First-principles data

formula; space group; functional; result
Be₃Al₉C₃N₇; R3m; r²SCAN+rVV10; "crystal density 3.10 g/cm^3; energy relative to the most stable decomposition products 40 meV per atom; atomisation energy per atom 5.77 eV/atom"
HfTa₂₃C₁₂; P3m1; r2SCAN meta-GGA; "crystal density 14.89 g/cm^3; energy relative to the most stable decomposition products 3 meV per atom; atomisation energy per atom 8.50 eV/atom; N(E_F) 0.17 per eV per atom"
La2GaAlO6; R-3; r2SCAN meta-GGA; "crystal density 6.89 g/cm^3; energy relative to the most stable decomposition products 4 meV per atom; atomisation energy per atom 6.42 eV/atom"
Ir₃In₃Ge₄; Im-3m; r2SCAN meta-GGA; "crystal density 10.91 g/cm^3; energy relative to the most stable decomposition products -57 meV per atom; atomisation energy per atom 4.73 eV/atom; N(E_F) 0.31 per eV per atom"